compound	symmetry	system	theory	electronic density of states near the Fermi level (within about 0.4 eV) [states/eV per atom]
LaAgSb2	P4/nmm	neutral La vacancy, 32-atom cell	GGA-PBEsol	0.440
hcp Al	-	-	GGA-PBEsol	0.406